First-principles data

Crystal  System  Functional  Remark  Result
hydrogen-passivated Si(100)-2×1 surface with one hydrogen atom on each dimer atom  etch step (*Si)2(*SiH)SiH + NF2(g) → (*Si)2(*SiH)Si• + NHF2(g) (NF2• taking H), A_cell = 1.18 nm²  transition-state theory on HSE06-D3(BJ)//r2SCAN+rVV10 with a ωB97M-V cluster correction  r2SCAN+rVV10 missed its lab check on barriers; semilocal DFT tends to lower or remove radicals' barriers  log10 of the reaction rate per free site in s⁻¹ from the gas phase at 1 Torr and 25 °C -7.3; log10 of the reaction rate per free site in s⁻¹ from the gas phase at 1 Torr and 250 °C -3.0; log10 of the reaction rate per free site in s⁻¹ from the gas phase at 1 Torr and 600 °C -0.6; log₁₀ of the surface reaction rate constant k (s⁻¹) from the adsorbed state at 25 °C 1.3
amorphous SiO₂ carrying 2.1 O-bound trimethylsilyl groups and 2.1 OH on each square nanometer  etch step (*O)3Si(OH) + HF(g) → (*O)3SiF + H2O(g) (HF replacing OH), Si center with Si-O distances of 1.60, 1.61, 1.62 and 1.65 Å before reaction, 1.62 Å bond cleaved, 1.45 nm² simulation cell  transition-state theory on RPBE//r2SCAN+rVV10  r2SCAN+rVV10 missed its lab check on barriers; one patch of a glass that a learned potential made; one site of one small amorphous model  log10 of the reaction rate per free site in s⁻¹ from the gas phase at 1 Torr and 25 °C -15.5; log10 of the reaction rate per free site in s⁻¹ from the gas phase at 1 Torr and 250 °C -7.9; log10 of the reaction rate per free site in s⁻¹ from the gas phase at 1 Torr and 600 °C -3.9